Calculated properties

1. pristine wurtzite ZnO(10-10), surface Zn atom (bonded to O, and to 2 N of the adsorbate; 1.5 Å above the adsorbate-free surface's top heavy atom) beside the adsorbed product of the step Hf(NMe2)3* → Hf(NMe2)2* + NMe2* (earlier: Hf(NMe2)4 dissociates at its bond to NMe2), surface coverage 0.75 nm⁻²: PBEsol ΔSCF on r²SCAN+rVV10 geometries (remark: its lab check passed, but had no case like this; the product may have lower forms) Zn 2p3/2 BE shift from the substrate signal 1.31 eV
2. bare a-InGaZnO4 surface, surface Zn atom (bonded to 3 O, and to F of the adsorbate; 1.5 Å below the adsorbate-free surface's top heavy atom) beside intact adsorbed MoF6, surface coverage 0.86 nm⁻²: HSE06 ΔSCF on r²SCAN+rVV10 geometries (remark: its lab check passed, but had no case like this; one small patch, and a learned potential made the glass; partly dissociated, with a bond stretched by over 18%; a bond of the surface opens) Zn 2p3/2 BE shift from the substrate signal 0.45 eV